| crystal | space group | theory | result |
|---|---|---|---|
| Si1 Zn4 | I4/m, no. 87 | DFT-r2SCAN | spin polarisation of the current, negative for the minority spin 0.00 %; lowest plasma frequency of any direction 9.97 eV; highest plasma frequency of any direction 10.27 eV; resistivity times mean free path 7.5 10⁻¹⁶ Ω m²; resistivity times mean free path, along the best axis 7.2 10⁻¹⁶ Ω m²; resistivity times mean free path, along the worst axis 7.6 10⁻¹⁶ Ω m² |
| Bi3 Sb1 Sn6 | R3m, no. 160 | r2SCAN+rVV10 | spin polarisation of the current, negative for the minority spin 0.00 %; root-mean-square Fermi velocity 10.76 10⁵ m/s; lowest plasma frequency of any direction 6.98 eV; resistivity times mean free path 11.4 10⁻¹⁶ Ω m²; resistivity times mean free path, along the best axis 10.9 10⁻¹⁶ Ω m²; resistivity times mean free path, along the worst axis 11.7 10⁻¹⁶ Ω m² |
| Bi2 K1 Ti6 | P4/mmm, no. 123 | DFT-r2SCAN | spin polarisation of the current, negative for the minority spin -2 %; lowest plasma frequency of any direction 1.89 eV; highest plasma frequency of any direction 2.09 eV; resistivity times mean free path 29.1 10⁻¹⁶ Ω m²; resistivity times mean free path, along the best axis 25.4 10⁻¹⁶ Ω m²; resistivity times mean free path, along the worst axis 41.1 10⁻¹⁶ Ω m² |
| Mo1 Ta1 | Cmmm, no. 65 | DFT-r2SCAN | spin polarisation of the current, negative for the minority spin 0.00 %; lowest plasma frequency of any direction 5.85 eV; highest plasma frequency of any direction 7.23 eV; resistivity times mean free path 8.5 10⁻¹⁶ Ω m²; resistivity times mean free path, along the best axis 7.2 10⁻¹⁶ Ω m²; resistivity times mean free path, along the worst axis 11.0 10⁻¹⁶ Ω m² |
| Si1 Ta2 V3 | P6_3/mmc, no. 194 | DFT-r2SCAN | spin polarisation of the current, negative for the minority spin 0.00 %; lowest plasma frequency of any direction 3.12 eV; highest plasma frequency of any direction 4.02 eV; resistivity times mean free path 12.3 10⁻¹⁶ Ω m²; resistivity times mean free path, along the best axis 9.3 10⁻¹⁶ Ω m²; resistivity times mean free path, along the worst axis 14.8 10⁻¹⁶ Ω m² |
| Hg5Bi2 | R-3m | r2SCAN+D4 | spin polarisation of the current, negative for the minority spin 0.00 %; root-mean-square Fermi velocity 10.58 10⁵ m/s; plasma frequency along a 6.54 eV; plasma frequency along b 6.54 eV; plasma frequency along c 6.18 eV; lowest plasma frequency of any direction 6.18 eV |
| Mg2Cu6Si3 | Ibam | DFT-r2SCAN | spin polarisation of the current, negative for the minority spin 0.00 %; lowest plasma frequency of any direction 3.68 eV; highest plasma frequency of any direction 3.95 eV; resistivity times mean free path 19.7 10⁻¹⁶ Ω m²; resistivity times mean free path, along the best axis 19.2 10⁻¹⁶ Ω m²; resistivity times mean free path, along the worst axis 20.2 10⁻¹⁶ Ω m² |
| Ni5 Si3 | Amm2, no. 38 | DFT-r2SCAN | spin polarisation of the current, negative for the minority spin 0.00 %; lowest plasma frequency of any direction 3.82 eV; highest plasma frequency of any direction 4.64 eV; resistivity times mean free path 13.1 10⁻¹⁶ Ω m²; resistivity times mean free path, along the best axis 11.2 10⁻¹⁶ Ω m²; resistivity times mean free path, along the worst axis 18.6 10⁻¹⁶ Ω m² |
| K1 O6 Sn2 Tl1 | Fm-3m, no. 225 | r2SCAN+rVV10 | spin polarisation of the current, negative for the minority spin 0.00 %; root-mean-square Fermi velocity 2.66 10⁵ m/s; lowest plasma frequency of any direction 2.87 eV; resistivity times mean free path 19.6 10⁻¹⁶ Ω m²; resistivity times mean free path, along the best axis 19.6 10⁻¹⁶ Ω m²; resistivity times mean free path, along the worst axis 19.6 10⁻¹⁶ Ω m² |
| Se4 Sn3 | R-3m, no. 166 | DFT-r2SCAN | spin polarisation of the current, negative for the minority spin 0.00 %; lowest plasma frequency of any direction 2.81 eV; highest plasma frequency of any direction 3.15 eV; resistivity times mean free path 29.2 10⁻¹⁶ Ω m²; resistivity times mean free path, along the best axis 27.2 10⁻¹⁶ Ω m²; resistivity times mean free path, along the worst axis 34.1 10⁻¹⁶ Ω m² |
| 1T-NbSe2 | - | r2SCAN+rVV10 | spin polarisation of the current, negative for the minority spin 0.00 %; root-mean-square Fermi velocity 4.94 10⁵ m/s; lowest plasma frequency of any direction 2.41 eV; resistivity times mean free path 14.9 10⁻¹⁶ Ω m²; resistivity times mean free path, along the best axis 11.6 10⁻¹⁶ Ω m²; resistivity times mean free path, along the worst axis 33.9 10⁻¹⁶ Ω m² |
| Ba2BiZnO6 | Fm-3m | DFT-r2SCAN | spin polarisation of the current, negative for the minority spin -94 %; lowest plasma frequency of any direction 2.33 eV; highest plasma frequency of any direction 2.33 eV; resistivity times mean free path 23.4 10⁻¹⁶ Ω m²; resistivity times mean free path, along the best axis 23.4 10⁻¹⁶ Ω m²; resistivity times mean free path, along the worst axis 23.4 10⁻¹⁶ Ω m² |